Simulation summary

VK2Cl6 (No. 139) by r2SCAN+U (remark: the magnetic order is undecided) -> net moment 0.11 μB/atom
ScAlN2 (P63mc) by HSE06 -> net moment 0.00 μB/atom
Ni6FeMgC (No. 216) by r2SCAN -> net moment 0.61 μB/atom
CoNiSr2O6 (No. 12) by r2SCAN -> net moment 0.00 μB/atom
TaCs2Br6 (No. 139) by r2SCAN+rVV10 -> net moment 0.00 μB/atom
KGe3As3 (No. 62) by r2SCAN+rVV10 -> net moment 0.00 μB/atom
C3NBr (No. 11) by r2SCAN+D4 -> net moment 0.00 μB/atom
Cd3K2CsSb3 (No. 193) by r2SCAN+rVV10 -> net moment 0.00 μB/atom
TaTl2CsS4 (No. 121) by r2SCAN -> net moment 0.00 μB/atom
Co2Sb5Te (No. 12) by r2SCAN -> net moment 0.12 μB/atom
Fe7Pb7F34 (No. 2) by r2SCAN+U (remark: the magnetic order is undecided) -> net moment 0.12 μB/atom
RhNb7 (No. 200) by PBE -> net moment 0.00 μB/atom
Y3Gd2P4 (No. 164) by r2SCAN+rVV10 (remark: the magnetic order is undecided) -> net moment 0.00 μB/atom
AgK2Sb (No. 63) by PBE -> net moment 0.00 μB/atom
Rh4Co3Fe (No. 229) by r2SCAN -> net moment 1.78 μB/atom
CuNaF4 (No. 147) by r2SCAN (remark: the magnetic order is undecided) -> net moment 0.11 μB/atom
TaCsSe5 (No. 5) by r2SCAN+rVV10 -> net moment 0.00 μB/atom
VRbSe2 (No. 2) by r2SCAN+rVV10 -> net moment 0.00 μB/atom
Si2O3(OH)2·2H2O (No. 33) by r2SCAN+rVV10 -> net moment 0.00 μB/atom
CdCaB2O5 (No. 2) by r2SCAN -> net moment 0.00 μB/atom
G-phase Co16Hf6Ge7 by r2SCAN -> net moment 0.00 μB/atom
Mo3Au3Se7I7 (No. 146) by r2SCAN -> net moment 0.00 μB/atom
VScBa2O6 (No. 225) by r2SCAN+rVV10 -> net moment 0.00 μB/atom
P2NH3F2 (No. 9) by r2SCAN+D3 -> net moment 0.00 μB/atom